We ran r2SCAN meta-GGA on BaSrHgSb2 [Cmc2_1] and found that its calculated density is 6.250 g/cc, its average nearest-neighbor distance ⟨d_NN⟩ is 3.113 Å, its unit-cell parameter a is 4.838 Å, its length of lattice vector b is 18.65 Å, its lattice constant c is 7.878 Å and its mean first-shell distance at the Sb site is 3.248 Å.
We ran r2SCAN meta-GGA on BaSrO2 [Pmma] and found that its calculated density is 5.651 g/cc, its average nearest-neighbor distance ⟨d_NN⟩ is 2.664 Å, its mean bond length at the Ba site for 6-fold coordination is 2.665 Å and its mean bond length at the Sr site for 6-fold coordination is 2.665 Å.
We ran r2SCAN meta-GGA on LiAg4Cl5 [I4/m] and found that its calculated density is 4.955 g/cc, its average nearest-neighbor distance ⟨d_NN⟩ is 2.663 Å, its unit-cell parameter a is 8.679 Å, its lattice constant c is 5.479 Å and its mean first-shell distance at the Cl site is 2.682 Å.
We ran r2SCAN meta-GGA on GeO2 [I4_1/amd] and found that its calculated density is 5.575 g/cc, its average nearest-neighbor distance ⟨d_NN⟩ is 1.876 Å, its unit-cell parameter a is 3.709 Å, its lattice constant c is 9.062 Å and its mean bond length at the Ge site for 6-fold coordination is 1.889 Å. Experimentally, GeO2 (α) has a density of 6.239 g/cm³.